First-principles data

Formula, Space group, Method, Magnetic moment [μB/atom]
CaBeSiH, P4/nmm, r2SCAN meta-GGA, 0.00